Simulation summary

Task: estimate the LAK with a full core hole on r2SCAN geometries result for an O atom (neighbours Ga at 1.86 Å (which has 4 O), Zn at 1.86 Å (4 O), In at 2.18 Å (6 O)) in amorphous In-Ga-Zn oxide (In:Ga:Zn = 3:1:2) (defect-free, quenched sample 6, 1 eV broadening, energy scale calibrated to ZnO's measured peak) (remark: such values missed their lab check; a learned potential made the glass).
Answer: O K-edge onset energy (σ = 0.25 Mb) 532.05 eV, absorption-weighted mean photon energy ⟨E⟩ at the O K edge from 528 to 548 eV 538.54 eV, E_peak (O K-edge XAS, peak 1 of 2) 534.2 eV and energy of the 2nd of 2 peaks in the O K-edge XANES 537.7 eV